Relaxed structures from a DFT study of WO2Cl adsorbed on Si-terminated tetragonal WSi2(112) precovered with 12.9 O per nm²

They can include metastable forms and reference structures, such as a clean host or a free molecule. Learned potentials proposed many of the starting structures, and made any amorphous part.

A slab (ClO18Si60W25), relaxed in rev-vdW-DF2 with the first 48 atoms held:
104
Lattice="12.8777 0 0 -3.2607 9.6582 0 0 0 25" pbc="T T F"
Si 3.079 3.092 6
Si 9.518 3.092 6
Si -0.154 6.311 6
Si 6.285 6.311 6
Si 3.051 9.531 6
Si 9.49 9.531 6
Si 5.51 2.3 6.67
Si 11.949 2.3 6.67
Si 2.276 5.519 6.67
Si 8.715 5.519 6.67
Si -0.957 8.739 6.67
Si 5.482 8.739 6.67
W 1.479 1.485 7.322
W 7.918 1.485 7.322
W 4.685 4.705 7.322
W 11.124 4.705 7.322
W 1.451 7.924 7.322
W 7.89 7.924 7.322
Si 3.887 0.671 7.973
Si 10.326 0.671 7.973
Si 0.654 3.89 7.973
Si 7.093 3.89 7.973
Si 3.86 7.109 7.973
Si 10.299 7.109 7.973
Si 3.085 3.098 8.643
Si 9.524 3.098 8.643
Si -0.148 6.317 8.643
Si 6.29 6.317 8.643
Si 3.057 9.537 8.643
Si 9.496 9.537 8.643
W 5.493 2.283 9.294
W 11.932 2.283 9.294
W 2.26 5.503 9.294
W 8.699 5.503 9.294
W -0.973 8.722 9.294
W 5.465 8.722 9.294
Si 1.462 1.468 9.946
Si 7.901 1.468 9.946
Si 4.668 4.688 9.946
Si 11.107 4.688 9.946
Si 1.435 7.907 9.946
Si 7.874 7.907 9.946
Si 3.893 0.676 10.616
Si 10.332 0.676 10.616
Si 0.66 3.896 10.616
Si 7.099 3.896 10.616
Si 3.866 7.115 10.616
Si 10.304 7.115 10.616
W 9.514 3.106 11.197
W -0.141 6.321 11.195
W 6.275 6.32 11.25
W 3.064 9.524 11.199
W 9.494 9.519 11.199
W 3.053 3.08 11.266
Si -0.914 8.708 11.906
Si 5.514 2.233 11.998
Si 2.232 5.559 12.013
Si 8.701 5.569 12.041
Si 11.839 2.293 12.096
Si 5.413 8.715 12.06
Si 8.013 1.536 12.545
Si 11.23 4.812 12.537
Si 1.308 1.502 12.576
Si 4.788 4.681 12.636
Si 1.605 7.963 12.571
Si 7.962 8.055 12.583
W 0.689 3.944 13.145
W 7.132 3.884 13.149
W 3.888 0.64 13.188
W 3.916 7.044 13.233
W 10.369 7.158 13.187
W 10.249 0.722 13.268
Si 3.266 3.111 13.807
O 1.781 0.918 14.132
O 8.978 3.853 14.542
O 5.722 0.689 14.644
Si 6.84 5.809 14.693
O -0.534 6.908 14.667
O 5.861 7.185 14.69
O 9.971 8.36 14.693
Si 5.796 8.875 14.786
Si 1.899 5.101 14.913
Si 9.548 5.417 14.909
Si 6.442 2.205 14.975
O -0.348 3.313 14.986
Si 3.033 8.74 14.961
Si 9.256 2.239 15.105
O 3.316 5.944 15.087
Si 0.239 8.355 15.076
Si 11.732 1.819 15.232
Si -0.515 5.157 15.16
W 4.812 4.517 15.327
Si -2.179 9.636 15.35
O 8.178 6.073 15.638
O 1.71 8.181 15.829
O 4.46 9.005 15.789
O 7.805 2.002 15.877
O 10.864 5.181 15.886
O 0.007 0.944 16.084
O 5.346 2.883 16.064
O -0.819 9.133 16.117
O 10.468 2.261 16.239
O 0.86 5.306 16.171
Cl 4.925 5.514 17.41

A slab (ClO18Si60W25), relaxed in rev-vdW-DF2 with the first 48 atoms held:
104
Lattice="12.8777 0 0 -3.2607 9.6582 0 0 0 25" pbc="T T F"
Si 3.079 3.092 6
Si 9.518 3.092 6
Si -0.154 6.311 6
Si 6.285 6.311 6
Si 3.051 9.531 6
Si 9.49 9.531 6
Si 5.51 2.3 6.67
Si 11.949 2.3 6.67
Si 2.276 5.519 6.67
Si 8.715 5.519 6.67
Si -0.957 8.739 6.67
Si 5.482 8.739 6.67
W 1.479 1.485 7.322
W 7.918 1.485 7.322
W 4.685 4.705 7.322
W 11.124 4.705 7.322
W 1.451 7.924 7.322
W 7.89 7.924 7.322
Si 3.887 0.671 7.973
Si 10.326 0.671 7.973
Si 0.654 3.89 7.973
Si 7.093 3.89 7.973
Si 3.86 7.109 7.973
Si 10.299 7.109 7.973
Si 3.085 3.098 8.643
Si 9.524 3.098 8.643
Si -0.148 6.317 8.643
Si 6.29 6.317 8.643
Si 3.057 9.537 8.643
Si 9.496 9.537 8.643
W 5.493 2.283 9.294
W 11.932 2.283 9.294
W 2.26 5.503 9.294
W 8.699 5.503 9.294
W -0.973 8.722 9.294
W 5.465 8.722 9.294
Si 1.462 1.468 9.946
Si 7.901 1.468 9.946
Si 4.668 4.688 9.946
Si 11.107 4.688 9.946
Si 1.435 7.907 9.946
Si 7.874 7.907 9.946
Si 3.893 0.676 10.616
Si 10.332 0.676 10.616
Si 0.66 3.896 10.616
Si 7.099 3.896 10.616
Si 3.866 7.115 10.616
Si 10.304 7.115 10.616
W 9.526 3.089 11.195
W -0.145 6.315 11.208
W 6.272 6.32 11.24
W 3.083 9.513 11.204
W 9.466 9.555 11.219
W 3.045 3.075 11.26
Si -0.887 8.707 11.895
Si 5.553 2.238 11.983
Si 8.712 5.57 12.006
Si 2.186 5.546 12.089
Si 5.407 8.685 12.139
Si 11.796 2.301 12.169
Si 1.284 1.569 12.547
Si 7.949 7.956 12.514
Si 8.048 1.519 12.557
Si 4.804 4.676 12.6
Si 11.201 4.834 12.559
Si 1.627 7.969 12.597
W 7.178 3.884 13.12
W 3.966 0.653 13.185
W 10.34 7.211 13.157
W 10.286 0.643 13.255
W 0.62 3.94 13.309
W 3.898 7.018 13.302
Si 3.233 3.058 13.737
O 1.878 0.855 13.998
O 9.047 3.968 14.467
O -0.52 7.162 14.585
O 5.849 0.747 14.665
Si 6.794 5.752 14.677
O 9.917 8.455 14.688
O 5.784 7.094 14.796
Si 9.525 5.558 14.897
Si 5.627 8.747 14.886
Si 6.664 2.231 15.016
Si -0.647 2.422 14.96
Si 9.51 2.389 14.955
Si 3.014 8.767 15.024
Si -0.526 5.557 15.105
O 3.313 5.819 15.132
Si 0.277 8.578 15.099
W 4.717 4.337 15.174
O 6.953 9.608 15.23
Si 1.092 0.061 15.264
Si 1.874 4.862 15.313
O 8.106 6.062 15.649
O 0.111 1.221 15.833
O 8.115 2.006 15.804
O 10.863 2.689 15.875
O 10.867 5.424 15.866
O 1.686 8.291 15.912
O 4.384 8.962 15.957
O 5.642 2.976 16.129
O -0.854 9.264 16.128
O 0.696 5.558 16.254
Cl 2.883 3.716 16.9

A slab (O16Si60W24), relaxed in rev-vdW-DF2 with the first 48 atoms held:
100
Lattice="12.8777 0 0 -3.2607 9.6582 0 0 0 25" pbc="T T F"
Si 3.079 3.092 6
Si 9.518 3.092 6
Si -0.154 6.311 6
Si 6.285 6.311 6
Si 3.051 9.531 6
Si 9.49 9.531 6
Si 5.51 2.3 6.67
Si 11.949 2.3 6.67
Si 2.276 5.519 6.67
Si 8.715 5.519 6.67
Si -0.957 8.739 6.67
Si 5.482 8.739 6.67
W 1.479 1.485 7.322
W 7.918 1.485 7.322
W 4.685 4.705 7.322
W 11.124 4.705 7.322
W 1.451 7.924 7.322
W 7.89 7.924 7.322
Si 3.887 0.671 7.973
Si 10.326 0.671 7.973
Si 0.654 3.89 7.973
Si 7.093 3.89 7.973
Si 3.86 7.109 7.973
Si 10.299 7.109 7.973
Si 3.085 3.098 8.643
Si 9.524 3.098 8.643
Si -0.148 6.317 8.643
Si 6.29 6.317 8.643
Si 3.057 9.537 8.643
Si 9.496 9.537 8.643
W 5.493 2.283 9.294
W 11.932 2.283 9.294
W 2.26 5.503 9.294
W 8.699 5.503 9.294
W -0.973 8.722 9.294
W 5.465 8.722 9.294
Si 1.462 1.468 9.946
Si 7.901 1.468 9.946
Si 4.668 4.688 9.946
Si 11.107 4.688 9.946
Si 1.435 7.907 9.946
Si 7.874 7.907 9.946
Si 3.893 0.676 10.616
Si 10.332 0.676 10.616
Si 0.66 3.896 10.616
Si 7.099 3.896 10.616
Si 3.866 7.115 10.616
Si 10.304 7.115 10.616
W 9.507 3.101 11.207
W -0.144 6.322 11.189
W 6.278 6.311 11.244
W 3.067 9.523 11.201
W 9.498 9.515 11.203
W 3.04 3.082 11.342
Si -0.889 8.713 11.911
Si 5.533 2.248 11.979
Si 11.837 2.249 12.026
Si 2.193 5.569 11.976
Si 8.713 5.566 12.016
Si 5.418 8.684 12.079
Si 8.05 1.496 12.527
Si 11.238 4.83 12.537
Si 1.355 1.464 12.565
Si 4.8 4.746 12.643
Si 1.586 7.991 12.583
Si 7.974 8.015 12.601
W 3.948 0.667 13.205
W 0.603 3.914 13.194
W 7.185 3.885 13.16
W 3.855 7.061 13.228
W 10.379 7.182 13.172
W 10.274 0.661 13.26
Si 3.391 3.142 13.878
O 1.814 0.962 14.156
O 9.132 3.847 14.555
Si 2.358 5.37 14.563
Si 7.037 5.829 14.629
O -0.36 7.132 14.64
O 5.836 0.684 14.654
O -0.115 2.913 14.715
O -2.787 8.358 14.69
Si 5.766 8.715 14.722
Si 6.674 2.124 14.756
Si 9.761 5.391 14.915
O 5.863 6.989 14.854
Si -0.232 5.496 15.018
Si 3.112 8.677 15.041
Si 9.376 2.218 15.099
Si 0.366 8.57 15.145
Si 11.789 1.63 15.205
Si -2.114 9.647 15.386
O 8.354 6.065 15.615
O -1.712 5.232 15.807
O 7.887 1.992 15.858
O 1.242 5.484 15.856
O 4.541 8.952 15.855
O 1.775 8.337 15.977
O 0.013 0.818 16.178
O 10.602 2.268 16.21
O -0.761 9.219 16.191
